Computed values

Within HISS, HgZn3S4(11-20) surface (space group P3m1, #156) (3.9 Å thick) is found to have a calculated E_gap of 3.82 eV.
Within HSEsol, a (110)-cut slab of MoIr (around 10 Å thick, {100} surface in the parent cubic setting, substitutional Rh on the outermost Ir sites) is found to have a calculated E_gap of 0.00 eV.
NaLiMnBr4 (space group I-4, #82) was studied in vdW-DF-C09, where its calculated E_gap equals 2.45 eV.
A 2D sheet of Pt2S3Se (space group Cm, #8) (1-layer-thick film) was studied in r²SCAN+D3(BJ)+SOC, where its calculated E_gap equals 1.76 eV.
A 2D sheet of V2Se3 (space group C2/m, #12) (1-layer-thick film) was studied in SOGGA, where its calculated E_gap equals 0.00 eV.
FeGaAl(1 0 0) surface (space group I4mm, #107) (12.1 Å thick) was studied in HSE, where its calculated E_gap equals 0.00 eV.
Within HSE12s, Ir4Pt5 (space group I4/mmm, #139) is found to have a calculated E_gap of 0.00 eV.
ScTa4Fe5 (space group P4/mmm, #123) was studied in HSE, where its calculated E_gap equals 0.00 eV.